{"formula": "FeIr4", "sg": "C2/m, monoclinic", "case": "substitutional Zn on the Fe site, 1 in every 6 substituted", "xc": "LDA", "electronic DOS in a window of about ±0.4 eV centered on the Fermi energy [states/eV per atom]": 0.964, "near-EF spin polarization [%]": 0.76, "total magnetization of the cell [μB]": 2.671, "max. atomic spin moment ms [μB]": 2.439}